DFT results

Q: What does GGA-PBEsol give for Pt3SO3 [#167]?
A: The volume per atom is 13.9 Å^3/atom.

Task: estimate the GGA-PBEsol result for V_Fe⁰ (site 1 of 6) in Fe14GaGe [#65] (32-atom simulation cell, with respect to the elemental phases).
Answer: E_f 2.33 eV

Q: What does r²SCAN give for Ti_Nb (next to 3 S and 3 Se) in Li2Nb2Se3S [#156] (site fraction 1/8)?
A: The energy of substitution is -0.40 eV.

Task: estimate the revTPSS result for the (11-20) surface of LiBC [P63/mmc] (4.1 Å film) (remark: doubtful: it includes the strain energy of another functional's geometry).
Answer: specific surface energy 3.00 J m⁻²

Q: What does r²SCAN give for Ta substituting for Ti in Fe2TiO5 [C2/c] (1 in 4)?
A: The energy of substitution is 0.58 eV.

Q: What does r²SCAN give for a thin film exposing the (0001) face of CrPd3Cu3 (film thickness ~11 Å, plane indexed on the ordered lattice, Mn replacing the outermost Cr atoms)?
A: The work function is 4.80 eV.

Q: What does r2SCAN+rVV10 give for Ni substituting for Cu in Cu2CrGaO4 [C2/m] (1 in 8) (remark: doubtful: it includes the strain energy of another functional's geometry)?
A: The energy of substitution is 0.56 eV.

Q: What does r2SCAN+rVV10 give for V_Co⁰ (next to 4 Co, 2 Fe and 6 Ni) in Fe4Co3Ni3 [#6] (40-atom simulation cell, with respect to the elemental phases) (remark: doubtful: it includes the strain energy of another functional's geometry)?
A: The E_f is 1.25 eV.

Q: What does HISS give for Pd6InSb [#123]?
A: The D(E) averaged from about 0.4 eV below to about 0.4 eV above EF is 0.209 states/eV per atom.

Q: What does GGA-PBEsol give for the (10-10) surface of PdNiIn3 [P-3m1] (7.7 Å film)?
A: The D(E) averaged from about 0.2 eV below to about 0.2 eV above EF is 0.457 states/eV per atom.

Task: estimate the mBJ result for CsRbCdNiF6 [#216] (remark: not the ground state).
Answer: net spin moment 0.20 μB/atom

Task: estimate the HSE result for Au substituting for Pt in CoPt3 [Pm-3m] (1 in 24).
Answer: D(E) averaged from about 0.4 eV below to about 0.4 eV above EF 0.536 states/eV per atom, spin polarization around the Fermi energy -5.52 % and max. atomic spin moment ms 2.498 Bohr magnetons

Task: estimate the PET-OMat-S (machine-learned potential) result for Hf2Cr3Ir [#194].
Answer: shear modulus (VRH average) 63.09 GPa, E_VRH 170.7 GPa, C11 266.0 GPa, C12 147.2 GPa, C13 155.4 GPa and C33 290.9 GPa

Q: What does GGA-PBEsol give for BaVNiP2(100) surface [#119] (3.9-Å-thick slab)?
A: The specific surface energy is 1.27 J m⁻².

Q: What does PBEsol+DMFT give for Li2RuSnO6(100) surface [#34] (4.9-Å-thick slab)?
A: The largest screened d-shell local moment in the paramagnetic phase is 0.274 Bohr magnetons and the largest equal-time local magnetic moment of any d shell is 1.556 Bohr magnetons.

Q: What does SCAN give for Ba2Mg3Al [#166]?
A: The D(E) averaged from about 0.4 eV below to about 0.4 eV above EF is 0.772 states/eV per atom.

Task: estimate the HSE result for O_i⁰ in Nb6SnS8 [#147] (supercell size: 30 atoms).
Answer: D(E) averaged from about 0.4 eV below to about 0.4 eV above EF 0.129 states/eV per atom

Q: What does r²SCAN give for HfZr2N [#71]?
A: The D(E) averaged from about 0.2 eV below to about 0.2 eV above EF is 0.476 states/eV per atom and the Fermi-surface average of vF is 4.067 10⁵ m/s.

Task: estimate the LDA result for theta-CuGa2(001) surface [#123] (5.8-Å-thick slab).
Answer: D(E) averaged from about 0.2 eV below to about 0.2 eV above EF 0.483 states/eV per atom

Task: estimate the r2SCAN+rVV10 result for Pd_Co in V3Co [#223] (site fraction 1/8) (remark: doubtful: the average over energy may be far from the value at the Fermi level itself, and can even change the other way).
Answer: D(E) averaged from about 0.4 eV below to about 0.4 eV above EF 0.996 states/eV per atom

Task: estimate the r2SCAN+SOC result for Nb_Ta in Ta2Pd3 [#139] (site fraction 1/10).
Answer: D(E) averaged from about 0.4 eV below to about 0.4 eV above EF 0.662 states/eV per atom

Task: estimate the MACE-MPA-0 (machine-learned potential) result for La3GaO [#12].
Answer: ΔHf -1.38 eV per atom

Q: What does GGA-PBEsol give for Co2PdSi2(100) surface [#127] (6.6-Å-thick slab)?
A: The work function is 4.89 eV.

Task: estimate the r²SCAN result for Pd4SeS7 [#146] (remark: doubtful: the cell and its end members may not have kept one structure).
Answer: ΔH_mix relative to PdSe2 (Pa-3) and PdS2 (Pa-3) 9.381 meV/atom

Task: estimate the GGA-PBEsol result for ScRhAs [Pnma].
Answer: computed energy gap 0.00 eV

Task: estimate the r²SCAN result for V_Si⁰ (site 1 of 2) in SnGe3Si [#44] (30-atom simulation cell, with respect to the elemental phases).
Answer: E_f 3.00 eV

Q: What does optPBE-vdW give for the (001) surface of Ca6Pt5Au [Immm] (22.0 Å film)?
A: The D(E) averaged from about 0.2 eV below to about 0.2 eV above EF is 0.201 states/eV per atom.

Task: estimate the LDA result for Mo3Ru2Ni(11-20) surface [#187] (8.2-Å-thick slab) (remark: doubtful: it includes the strain energy of another functional's geometry).
Answer: specific surface energy 3.18 J m⁻²

Q: What does SOGGA give for P_Se (3-fold site) in a sheet of PtTa2S2Se4 (8.33% P doping) (remark: doubtful)?
A: The work function is 5.24 eV.

Task: estimate the r²SCAN result for Ba2La2SbAs [Cmcm].
Answer: isotropic aggregate VS 1.726 km s⁻¹ and θD from elastic constants 173.3 K

Q: What does GGA-PBEsol give for a neutral Mo vacancy in MoP [P63/mmc] (under +1% of biaxial strain in the (0001) plane, 36-atom cell)?
A: The D(E) averaged from about 0.4 eV below to about 0.4 eV above EF is 0.424 states/eV per atom.

Task: estimate the GGA-PBEsol result for As_Ir in B2 IrAl (site fraction 1/16).
Answer: energy of substitution 3.34 eV